DFT results

1. W(110), with half a layer of O in threefold hollows (2×1), after adsorbing 14.2 Cl per nm², 1.13 nm² cell: r²SCAN+rVV10 (remark: a rebuilt layer, which a real surface needn't reach) mean Bader charge per added chlorine atom bonded to 1 W -0.47 e, average Cl–W distance for added Cl with 1 bonded W neighbours 2.275 Å
2. O/Ta(110) with 1.1 O atoms nm⁻² adsorbed on the originally clean surface, in-plane supercell area: 0.92 nm2: r²SCAN+rVV10 mean Bader charge per added oxygen atom bonded to 3 Ta -1.27 e, average O–Ta distance for added O with 3 bonded Ta neighbours 2.045 Å
3. Br/Ag(111) with 3.5 Br atoms nm⁻² adsorbed on the originally clean surface, in-plane supercell area: 0.86 nm2: r²SCAN+rVV10 avg. Bader charge of Br(ads) (fcc hollow, bound to 3 Ag) -0.44 e, mean length of the bonds from added Br in a face-centred cubic (fcc) hollow to its 3 Ag neighbours 2.731 Å
4. α-quartz SiO2(0001) surface bearing 9.7 F/nm², after uptake of 4.2 HF/nm², in-plane supercell area: 1.44 nm2: r²SCAN+rVV10 (remark: a rebuilt layer, which a real surface needn't reach) mean Bader charge per added hydrogen atom bonded to 1 O 0.65 e, average H–O distance for added H with 1 bonded O neighbours 0.976 Å
5. (0001)-oriented GaN with NH2 (θ = 0.75) and NH3 (θ = 0.25) preadsorbed on separate top Ga atoms, plus HF adsorbed at an areal density of 7.6 × 10¹⁴ cm⁻², in-plane supercell area: 1.05 nm2: r²SCAN+rVV10 (remark: the polar slab has an unscreened field) mean Bader charge per added hydrogen atom bonded to 1 N 0.42 e, average H–N distance for added H with 1 bonded N neighbours 1.033 Å
6. initially bare rutile SnO2(110) surface at HF coverage of 4.7 nm⁻², in-plane supercell area: 1.29 nm2: r²SCAN+rVV10 (remark: sensitive to the slab's thickness) mean Bader charge per added fluorine atom bonded to 1 Sn -0.74 e, average F–Sn distance for added F with 1 bonded Sn neighbours 1.965 Å
7. initially bare α-MoO3(010), after adsorbing 5.4 HBr per nm², 1.29 nm² cell: r²SCAN+rVV10 (remark: a rebuilt layer, which a real surface needn't reach; the slab may be too thin) mean Bader charge per added hydrogen atom bonded to 1 O 0.66 e, average H–O distance for added H with 1 bonded O neighbours 1.004 Å